{"formula": "Hf₃Nb₂Ga₃", "sg": "#193", "xc": "r2SCAN", "wavenumber shift per unit pressure of the highest-lying mode [cm-1/GPa]": 3.8, "−∂ln ν/∂ln V for the topmost phonon mode": 1.89, "lowest mode Grüneisen constant from 50 cm-1 upwards": 0.6, "modulus of volume elasticity [GPa]": 146}
{"formula": "Rb₂IrF₆", "sg": "#164", "xc": "r2SCAN", "mean on-site interatomic force constant (IFC) for Rb [N/m]": 35, "mean on-site interatomic force constant (IFC) for Ir [N/m]": 810, "mean on-site interatomic force constant (IFC) for F [N/m]": 118}
{"formula": "zinc diazide", "sg": "#14", "xc": "HSE06", "optical permittivity ε_opt": 2.93, "refractive index n": 1.71, "birefringence": 0.357, "R (below E_g)": 0.069, "electronic dipole polarizability [Å³ per formula unit]": 8.72}
{"formula": "KY(SeO₃)₂", "sg": "#62", "xc": "HSE06", "optical permittivity ε_opt": 2.85, "refractive index n": 1.69, "birefringence": 0.101, "R (below E_g)": 0.066, "electronic dipole polarizability [Å³ per formula unit]": 15.3}
{"formula": "Ba₃Te₂O₉", "sg": "#194", "xc": "r2SCAN", "Frohlich constant for electrons": 2.88, "binding energy of the electron polaron [meV]": 124, "conduction-band polaron mass [m₀]": 0.87, "α_h": 6.16, "mean longitudinal optical phonon energy [meV]": 41}
{"formula": "manganese aluminum germanide", "sg": "#62", "xc": "r2SCAN", "rms vibrational amplitude of manganese along a single axis at T = 0 K [angstrom]": 0.043, "rms vibrational amplitude of aluminum along a single axis at T = 0 K [angstrom]": 0.054, "rms vibrational amplitude of germanium along a single axis at T = 0 K [angstrom]": 0.042}
{"formula": "Sr2YNbO6", "sg": "P21/c", "case": "at 300 K", "xc": "r2SCAN", "phonon thermal conductivity in the a direction inside one 100 nm grain [W/(m·K)]": 2.2, "lattice thermal conductivity along the b axis within a single 100 nm grain [W/(m·K)]": 2.1, "intragranular κ_lat along the c axis (grain size 100 nm) [W/(m·K)]": 2.2}
{"formula": "BaAu₂SnSe₃S", "sg": "#1", "xc": "r2SCAN and r2SCAN+rVV10", "largest ω_LO among the polar modes [cm^-1]": 333}